compound  space group  case  theory  result  observed
orthorhombic ordered Cs<sub>0.2</sub>Li<sub>0.8</sub>Cl  Amm2, orthorhombic  -  r²SCAN  largest coupling of a longitudinal thickness vibration 14.4 %; largest longitudinal piezoelectric strain coefficient 33.2 pC/N; largest longitudinal piezoelectric stress coefficient 0.53 C/m²; largest transverse coefficient e31,f of a clamped film 0.53 C/m²; largest longitudinal piezoelectric voltage coefficient 433.7 mV m/N; largest harvesting figure e31,f²/ε 4.4 GPa  -
cubic Li<sub>2</sub>PtBi  F-43m, cubic  compare: mixture  PBEsol against the same mixture  energy in PBEsol above the mixture of its competing phases -11 meV per atom  -
orthorhombic RbNaHfO<sub>3</sub>  Cmcm, orthorhombic  -  r2SCAN+rVV10  density 5.68 g/cm³; energy above competing phases 36 meV/atom; cohesive energy 5.65 eV/atom  -
monoclinic NaBeBO<sub>3</sub>  C2/m, monoclinic  -  r2SCAN+rVV10  density 2.48 g/cm³; cohesive energy 5.91 eV/atom  -
tetragonal Cu<sub>3</sub>Se<sub>2</sub>  P-42<sub>1</sub>m, tetragonal  -  r²SCAN  density 6.67 g/cm³; energy above competing phases -38 meV/atom; cohesive energy 3.54 eV/atom; states at Fermi level 0.77 per eV per atom  density 6.604 g/cm³ (umangite, tetragonal, 298 K, natural mineral)
cubic MgMn<sub>3</sub>S<sub>4</sub>  Pm-3m, cubic  -  r²SCAN  hole mass in the heaviest direction 0.55 mₑ; holes' distance to the next band at their edge 0.00 eV; electrons' least distance to the next band, among the states near their edge 0.00 eV; holes' least distance to the next band, among the states near their edge 0.00 eV  -
Rb2NaSbCl6  Fm-3m  -  r2SCAN+rVV10  net magnetic moment 0.00 μB/atom  -
orthorhombic AuTiTe<sub>5</sub>  Cmcm, orthorhombic  -  r2SCAN+rVV10  volume 30.5 Å³/atom  -